Calculated properties

Calculations on a Zn atom (neighbours O at 1.92, 2.00 and 2.08 Å; H at 1.67 Å; nearest metal Ga at 2.95 Å; 1.67 Å from the defect) at interstitial H (charge -1; as H on metal; nearest metals Zn at 1.7 Å, In at 2.1 Å, Zn at 2.9 Å, In at 2.9 Å and Ga at 3.3 Å) in low-density amorphous InGaZnO4 (4.75 g/cm³) with DFT-r2SCAN (remark: not checked against measurements; a learned potential made the glass; usually not the lowest form at this charge; without the cell's charged background, about 0.2 eV higher per unit of positive charge; with the core hole its sign may differ) yield a Zn 1s binding energy shift in the initial-state approximation, relative to the Zn mean in the pristine film of 0.07 eV and an initial-state Zn 1s core-level binding energy shift relative to the same atom in the defect-free structure of -0.28 eV.